Crystal, Space group, Case, Functional, Result
Al1 B3 N4, P-43m, uniaxial strain ε = -1.5% along [111], LDA, volume 6.8 Å³ per atom
Cr1 Mo1 Ti1, Imma, -, MACE-MPA-0 (machine-learned potential), transverse speed of sound in a polycrystal 2.746 km/s; elastic Debye temperature 372.6 K
BaGaAlSe4, P4/nbm, -1.5% biaxial strain in the (001) plane, r2SCAN+D3(BJ)-ATM+SOC, "energy relative to the unstrained cell 2.641 meV/atom; mean in-plane stress, positive in tension -1.007 GPa"
Ag2 In1 Ta1, P4mm, with the lattice vectors of ZrAg2In, SCAN, density of states within about 0.2 eV of the Fermi level 0.466 states/eV per atom; mean Fermi velocity 5.600 10⁵ m/s
Al1 In1 Lu2 O6, P2_1/c, -, r²SCAN, mean electron effective mass 0.39 electron masses
Ge4 Sc1 Zr1, F-43m, -, r²SCAN, calculated band gap 0.00 eV
Ca1 Ir2 Sc1 Ta1, I-4m2, -, r²SCAN, resistivity at 300 K 56.5 μΩ cm
Al1 B1 Cr2, P6_3/mmc, -, r²SCAN, density of states within about 0.2 eV of the Fermi level 0.794 states/eV per atom